DFT results

According to GGA-PBEsol, O on the F site (O_F) in Li2F (space group P-3m1, #164) (1 out of 9) has a density of electronic states g(E) within roughly 0.4 eV on either side of the Fermi level of 0.124 states/eV per atom. At the r2SCAN+rVV10 level, CoAgCu2 (space group P3m1) shows a density of electronic states g(E) within roughly 0.4 eV on either side of the Fermi level of 0.461 states/eV per atom, a spin polarisation of the electronic states near the Fermi level of -39.46 % and a maximum local spin moment of 2.065 μ_B. At the r²SCAN level, Ca3Hf3Al2C2 (space group P-4m2, #115) shows a density of electronic states g(E) within roughly 0.4 eV on either side of the Fermi level of 0.323 states/eV per atom. At the revPBE+D3(BJ) level, Sn substituting for Al in SrAl2Si2 (space group P-3m1) (1 in 12) shows a density of electronic states g(E) within roughly 0.4 eV on either side of the Fermi level of 0.155 states/eV per atom. According to GFN1-xTB (tight binding), Cl substituting for Se (next to 3 W) in NbWSe4 (space group P-6m2) (6.25% Cl) has a density of electronic states g(E) within roughly 0.4 eV on either side of the Fermi level of 0.448 states/eV per atom. At the GGA-PBE level, the (11-20) surface of niccolite (nickel monoarsenide) (3.6 Å thick layer) shows a density of electronic states g(E) within roughly 0.4 eV on either side of the Fermi level of 0.514 states/eV per atom. At the PBE+D3(BJ) level, a neutral vacancy on the Se sublattice (V_Se) (site 3 of 8) in Hf4TiS2Se8 (space group P3m1, #156) (supercell of 45 atoms) shows a density of electronic states g(E) within roughly 0.4 eV on either side of the Fermi level of 0.264 states/eV per atom. At the DFT-LDA level, ScNi3 (space group Pm-3m, #221) shows a density of electronic states g(E) within roughly 0.4 eV on either side of the Fermi level of 1.003 states/eV per atom, a spin polarisation of the electronic states near the Fermi level of -24.69 % and a maximum local spin moment of 0.185 μ_B.